CsBi (space group P21/c) by PBE => mean electron effective mass 0.53 m_e